First-principles data

| Compound | Symmetry | Case | Method | Remark | Result |
|---|---|---|---|---|---|
| indium gallium nitride (In₂GaN₃) | P3m1 | +1.5% shear strain between [1-100] and [0001] | PET-MAD-S 1.6 (machine-learned potential) | - | energy relative to the unstrained structure 0.564 meV atom⁻¹; σ_shear 0.832 GPa |
| AgCuAl | C2/m | +1.5% biaxial strain in the (001) plane | PBEsol | doubtful | energy relative to the unstrained structure 0.947 meV atom⁻¹ |
| niobium chromium selenide (Nb₂CrSe₄) | C2/m | +1% uniaxial strain along [100] | SevenNet-0 (machine-learned potential) | - | energy relative to the unstrained structure 0.445 meV atom⁻¹; uniaxial normal stress (compression negative) 0.782 GPa |
| ZnHgSeTe | R3m | +2.4% biaxial strain in the (0001) plane | Stillinger-Weber (force field) | - | energy relative to the unstrained structure 8.799 meV atom⁻¹; average in-plane stress (tensile positive) 2.089 GPa |
| thallium indium sulfide (TlInS₃) | R3m | +1% biaxial strain in the (0001) plane | MACE-MPA-0+D3(BJ) (machine-learned potential) | - | energy relative to the unstrained structure 1.607 meV atom⁻¹; average in-plane stress (tensile positive) 1.141 GPa |
| SnO (tin monoxide) | - | two-dimensional structure, +0.8% biaxial strain in its plane | MACE-MPA-0 (machine-learned potential) | - | energy relative to the unstrained structure 0.435 meV atom⁻¹; average in-plane stress (tensile positive) 0.250 N/m |
| SnGeSi₁₀ | Cm | -1.2% biaxial strain in the (001) plane | SevenNet-0 (machine-learned potential) | - | energy relative to the unstrained structure 2.796 meV atom⁻¹; average in-plane stress (tensile positive) -1.789 GPa |
| GaAlNP | Pmm2 | -0.5% uniaxial strain along [100] | LDA | doubtful: it includes the strain energy of another functional's geometry | energy relative to the unstrained structure -1.114 meV atom⁻¹ |
| platinum palladium silicide (Pt₃PdSi₄) | Pm | +2.25% biaxial strain in the (010) plane | LDA | doubtful | energy relative to the unstrained structure 9.532 meV atom⁻¹ |
| Zn₄Hg₄S₇Se | P3m1 | -4.5% uniaxial strain along [0001], other dimensions held | Stillinger-Weber (force field) | - | energy relative to the unstrained structure 20.01 meV atom⁻¹; uniaxial normal stress (compression negative) -6.438 GPa |
| Ag-Cu-Sn compound Ag₃Cu₃Sn₂ | Pmm2 | -2% biaxial strain in the (001) plane | LDA | doubtful | energy relative to the unstrained structure 6.154 meV atom⁻¹ |
| InGa2AlO6 | R3 | -1% uniaxial strain along [0001] | MACE-MPA-0 (machine-learned potential) | - | energy relative to the unstrained structure 0.767 meV atom⁻¹; uniaxial normal stress (compression negative) -2.390 GPa |
| Cd4Hg4S7Se | Pm | +1% biaxial strain in the (001) plane | Stillinger-Weber (force field) | - | energy relative to the unstrained structure 1.802 meV atom⁻¹; average in-plane stress (tensile positive) 1.123 GPa |
| demicheleite-(Cl) (bismuth sulfochloride) | - | +0.5% biaxial strain in the (001) plane | SevenNet-0+D3(BJ) (machine-learned potential) | - | energy relative to the unstrained structure 0.109 meV atom⁻¹; average in-plane stress (tensile positive) 0.137 GPa |
| SnSi7C8 | R3m | +2.4% shear strain between [0001] and [1-100] | SevenNet-0+D3(BJ) (machine-learned potential) | - | energy relative to the unstrained structure 1.926 meV atom⁻¹; σ_shear 2.343 GPa |
| SnGe₃O₈ | Immm | -1.2% uniaxial strain along [010] | PET-OMAD-S (machine-learned potential) | - | energy relative to the unstrained structure 1.707 meV atom⁻¹; uniaxial normal stress (compression negative) -4.566 GPa |